Computed values

Crystal & System & Theory & Mean bond length from Mn to ammonia [Å] & Mean bond length from Mn to water [Å] & Number of hydrogen bonds donated to the outer waters & Number of hydrogen bonds accepted from the outer waters \\
\hline
dication [Mn(NH₃)(H₂O)₅]²⁺ in water & geometry: octahedral, multiplicity: 6 & B3LYP-D4/C-PCM with 12 explicit outer waters & 2.246 & 2.244 & 10 & 3 \\
dication [Mn(NH₃)₂(H₂O)₄]²⁺ in water & geometry: octahedral, multiplicity: 6 & B3LYP-D4/C-PCM with 12 explicit outer waters & 2.252 & 2.254 & 8 & 2 \\